First-principles data

Task: estimate the r2SCAN with a full core hole result for an O atom (neighbours Ga at 1.84 Å (which has 5 O), In at 2.08 Å (6 O), In at 2.14 Å (6 O)) in a-InGaZnO (In:Ga:Zn = 3:1:1) (defect-free, quenched sample 1, 1 eV broadening, energy scale calibrated to ZnO's measured peak) (remark: not checked against measurements; a learned potential made the glass).
Answer: absolute height of the 1st of 2 peaks in the oxygen K-edge absorption spectrum 0.79 Mb and X-ray absorption cross-section σ at the 2nd of 2 O K-edge peaks 0.95 Mb